Calculated properties

compound	space group	system	functional	remark	shortest Ta–Ta bond length at peak stress among bonds present in the unstrained crystal [Å]	d_max(Ta–Ta) at peak stress over the neighbour pairs of the undeformed lattice [Å]
cubic Ta	Im-3m, #229	pure shear stress on the (112) plane in the [-1-11] direction	r²SCAN	past the first instability in r2SCAN	2.76	3.63